Calculated properties

Calculations on CaIn2Sb [P4/mmm, #123] with DFT-r2SCAN (remark: doubtful) yield a mean Fermi velocity of 8.040 10⁵ m/s. With vdW-DF-cx, we obtain for Lu2IrCo [P4/mmm, #123] (10 GPa) a mean Fermi velocity of 4.032 10⁵ m/s, a spin polarisation near the Fermi level of 23.50 % and a largest spin moment on one atom of 0.322 μB. Calculations on Au2AgSb [P4/mmm, #123] with PBEsol+D3(BJ) yield a mean Fermi velocity of 9.424 10⁵ m/s. With DFT (LDA), we obtain for WAgCoCu [F-43m, #216] a mean Fermi velocity of 1.955 10⁵ m/s and a spin polarisation near the Fermi level of -32.69 %. Calculations on InPbTe2 [P4/mmm, #123] with SCAN (remark: doubtful) yield a mean Fermi velocity of 5.731 10⁵ m/s. Calculations on Au2InBi [P4/mmm] (-2.25% uniaxial strain along [100]) with LAK (remark: doubtful) yield a mean Fermi velocity of 9.762 10⁵ m/s. With DFT-r2SCAN, we obtain for CaGa2Sb [P4/mmm, #123] (remark: doubtful) a mean Fermi velocity of 7.391 10⁵ m/s. With DFT-HSE06, we obtain for MgAu2Ga [Fm-3m, #225] (lattice fixed to that of MgAu2Al) (remark: doubtful) a mean Fermi velocity of 14.50 10⁵ m/s. Calculations on V2WFe [Fm-3m] with DFT-HSE06 (remark: doubtful) yield a mean Fermi velocity of 3.460 10⁵ m/s. Calculations on LaYMgAl [P4mm, #99] (lattice fixed to that of LaYAgAl) with DFT (LDA) (remark: doubtful) yield a mean Fermi velocity of 2.187 10⁵ m/s. Calculations on RuSi [P63/mmc, #194] with TM (remark: doubtful) yield a mean Fermi velocity of 2.657 10⁵ m/s. With PBEsol+SOC, we obtain for PdCd [Pm-3m] (remark: doubtful) a mean Fermi velocity of 7.781 10⁵ m/s. With LDA (VWN)+SOC, we obtain for LuPo [P63/mmc, #194] (remark: doubtful) a mean Fermi velocity of 3.927 10⁵ m/s. Calculations on InBi [P-6m2] (-1% uniaxial strain along [0001]) with DFT (LDA) yield a mean Fermi velocity of 9.404 10⁵ m/s. Calculations on AgSbTe2 [Cmmm, #65] (lattice fixed to that of AuSbTe2) with AM05 (remark: doubtful) yield a mean Fermi velocity of 8.111 10⁵ m/s. With MN12-SX, we obtain for AgCu [P4/mmm] (+2% uniaxial strain along [100], other dimensions held) (remark: doubtful) a mean Fermi velocity of 14.90 10⁵ m/s. Calculations on Zr2SnB [R-3m, #166] with r2SCAN+rVV10 (remark: doubtful) yield a mean Fermi velocity of 6.046 10⁵ m/s. With DFT (LDA), we obtain for ScPt2Zn [P4/mmm] (remark: doubtful) a mean Fermi velocity of 7.355 10⁵ m/s. Calculations on AlTaNi2 [P4/mmm, #123] with mBEEF (remark: doubtful) yield a mean Fermi velocity of 4.660 10⁵ m/s. Calculations on PdNiAuIn [Pmmm, #47] with vdW-DF-cx (remark: doubtful) yield a mean Fermi velocity of 4.332 10⁵ m/s. Calculations on FeS [P63/mmc] with LAK (remark: doubtful) yield a mean Fermi velocity of 1.876 10⁵ m/s. Calculations on B2 PdIn ((111)-plane biaxial strain: +3%) with DFT-HSE06 (remark: doubtful) yield a mean Fermi velocity of 13.64 10⁵ m/s and an energy relative to the unstrained cell of 16.96 meV/atom. Calculations on B2 IrAl [Pm-3m, #221] with GW (G0W0 from PBE) (remark: doubtful) yield a mean Fermi velocity of 4.154 10⁵ m/s. Calculations on LiTaPt2 [P4/mmm, #123] with DFT-r2SCAN (remark: doubtful) yield a mean Fermi velocity of 5.795 10⁵ m/s.